Simulation summary

At the an optimally tuned hybrid (PBE-based, with a spin-orbit correction) level, Ag3TaTe4 (space group P-43m) shows a calculated direct–fundamental bandgap difference (optimally tuned hybrid functional) of 0.49 eV.
According to r2SCAN, Ta2W3Mo2 (space group #166) has an elastic shear modulus of 120 GPa and a Young's modulus of elasticity of 313 GPa.
According to r2SCAN, RbAu3Se2 (space group #164) has an elastic shear modulus of 6 GPa and a Young's modulus of elasticity of 15 GPa.
According to r2SCAN, the (031) surface of CuRhSnS4 (space group #74) (remark: perhaps lowered by a distortion) has a surface energy per unit area of 0.74 J/m2.
At the r2SCAN level, GdPdBi (space group F-43m) shows a magnetic moment of 0.00 Bohr magnetons per atom.
According to PBEsol, CaCu3Ru4O12 (space group Im-3) has an elastic shear modulus of 88 GPa and a Young's modulus of elasticity of 236 GPa.
According to r²SCAN+rVV10, Cu2Ga2TeSe3 (space group #5) has a formation enthalpy of -0.49 eV/atom.
According to HSE06, Ca3AsP2 (space group #189) has a V/N of 24.9 Å^3/atom.
At the r²SCAN+rVV10 level, SrAu2In2 (space group Pnma) shows a bulk modulus B of 69 GPa.
At the r²SCAN+rVV10 level, Ag4Hg3Sn2Se9 (space group P1) shows a density of 6.77 g/cm^3, a ΔE vs. competing phases of 26 meV/atom and a cohesive energy of 2.79 eV/atom.
According to r2SCAN, NaBiTi2O6 (space group #146) has an elastic shear modulus of 46 GPa and a Young's modulus of elasticity of 122 GPa.
According to PBEsol, MgZr3N4 (space group #139) has a calculated band gap of 0.00 eV.